First-principles data

pristine Cu(111), reaction Ta(NMe2)5 → C10H29N5Ta* + H* (by C-H scission; Ta(NMe2)5 = pentakis(dimethylamido)tantalum), A = 0.88 nm², P = 10 Pa / transition-state theory on r2SCAN+rVV10 (remark: this method missed its lab check on sticking probabilities; assumes that the H is carried off; crowded by its periodic images) / log10(r_net / s⁻¹) per site at 150 °C, competing reactions neglected 4.1 / log10(r_net / s⁻¹) per site at 250 °C, competing reactions neglected 4.0 / log10(r_net / s⁻¹) per site at 350 °C, competing reactions neglected 3.8 / log10(r_net / s⁻¹) per site at 450 °C, competing reactions neglected 3.4
OH-terminated amorphous HfO2 (6.7 OH nm⁻²), reaction O-H* + HfCp(NMe2)3 → O-Hf(C5H5)(NMe2)2* + HNMe2 (HfCp(NMe2)3 = (cyclopentadienyl)tris(dimethylamido)hafnium) at a full inhibitor layer of isopropanol (bound by iPrOH + OH* → C3H7O* + H2O; 5.0 per nm²), less one molecule per cell,, A = 1.19 nm², P = 10 Pa / transition-state theory on ωB97M-V//r2SCAN+rVV10 (remark: not checked against measurements; from a constrained structure, not a true saddle; one patch of a glass that a learned potential made; the final products' energy is unknown; with estimated vibrations) / log10(r_net / s⁻¹) per site at 150 °C, competing reactions neglected -48.6 / log10(r_net / s⁻¹) per site at 250 °C, competing reactions neglected -40.7 / log10(r_net / s⁻¹) per site at 350 °C, competing reactions neglected -35.3
clean TiN(100), reaction Ru(dmbd)(CO)3 → Ru(CO)3* + dmbd* (Ru(dmbd)(CO)3 = tricarbonyl(2,3-dimethylbutadiene)ruthenium) at a full inhibitor layer of ethanol (bound by EtOH → C2H5O* + ½ H2; 6.7 per nm²), less one molecule per cell,, A = 1.78 nm², P = 10 Pa / transition-state theory on r2SCAN+rVV10 (remark: not checked against measurements; a by-product's leaving isn't counted; a structure isn't fully relaxed; from a constrained structure, not a true saddle; its electronic state is in doubt; the product can fall back, so it assumes a further step that takes 1 s; with estimated vibrations) / log10(r_net / s⁻¹) per site at 150 °C, competing reactions neglected -33.8 / log10(r_net / s⁻¹) per site at 250 °C, competing reactions neglected -30.1 / log10(r_net / s⁻¹) per site at 350 °C, competing reactions neglected -27.5
OH-terminated amorphous SiO2 (4.1 OH nm⁻²), reaction O-H* + AlCl3 → O-AlCl2* + HCl at a full inhibitor layer of (dimethylamino)trimethylsilane (bound by SiMe3(NMe2) + H* → SiC3H9* + C2H7N; 2.8 per nm²), A = 1.45 nm², P = 10 Pa / transition-state theory on rev-vdW-DF2//r2SCAN+rVV10 (remark: not checked against measurements; one patch of a glass that a learned potential made; the slab has a lower form; with estimated vibrations) / log10(r_net / s⁻¹) per site at 150 °C, competing reactions neglected -7.8 / log10(r_net / s⁻¹) per site at 250 °C, competing reactions neglected -6.4 / log10(r_net / s⁻¹) per site at 350 °C, competing reactions neglected -5.4